Formula; Space group; Theory; Enthalpy of formation [eV atom⁻¹]; measured
Cs2PbBrCl3; I4mm; r2SCAN+rVV10; -1.88; -
CrSiF6·4H2O; P21/c; r2SCAN+U+rVV10; -1.95; -
FeRuRh6; P4/mmm; r2SCAN; -0.04; -
LiBiSnTe3; P3m1; r2SCAN+rVV10; -0.49; -
KAuH; C2/m; r2SCAN; -0.29; -
LaRhPd4; Cmmm; r2SCAN; -0.52; -
Sr3Co2IrO9; C2; r2SCAN+U; -1.99; -
Ru3Sn2S2; R-3m; r2SCAN; -0.29; -
ZrIr3Al2; P4/mmm; r2SCAN; -1.02; -
La6Ge3TeS2; C2/m; r2SCAN+rVV10; -1.62; -
Ag6InF12; R-3; r2SCAN; -1.59; -
Au3In2Sn2; C2/m; r2SCAN; -0.15; -
Pt5Ga; Cmmm; r2SCAN; -0.30; -
Mn3Pt; P63/mmc; r2SCAN; -0.46; -
Sr2Pd4CuGa3; P-4m2; r2SCAN; -0.66; -
Sr4RhBr5; C2/m; r2SCAN+rVV10; -1.81; -
W6Mo5Fe; P-1; r2SCAN; 0.06; -
Li4FeSbPo2O12; P1; r2SCAN; -1.45; -
C3H2Cl3N3; P21/c; r2SCAN+rVV10; -0.07; -
La12Ni5Ga; Immm; r2SCAN; -0.25; -
LiCu2F6; P42/mnm; r2SCAN; -2.10; -
D019 titanium trialuminide; -; r2SCAN; -0.35; TiAl3 (I4/mmm): formation enthalpy -35 kcal/mol, or -0.379 eV/atom (298 K)
BaRu3Ge6; Cmcm; r2SCAN; -0.34; -
Rb3SiS3; C2/m; r2SCAN+rVV10; -1.34; -
double perovskite Sr2CuOsO6; -; r2SCAN+U; -2.05; -
Mg2MnCr3S8; R-3m; r2SCAN; -1.20; -
Ag2ScGaSe4; I-4; r2SCAN+rVV10; -0.80; -
Fe2O(CO3)2; C2/c; r2SCAN+U+rVV10; -1.47; -
Na2FeRuO6; P21/c; r2SCAN+U; -1.41; -
MnAuTe2; P21/m; r2SCAN+rVV10; -0.22; -
LaPdAsO; P4/nmm; r2SCAN; -2.06; -
K4NpPu3O8; R-3m; r2SCAN+U; -2.77; -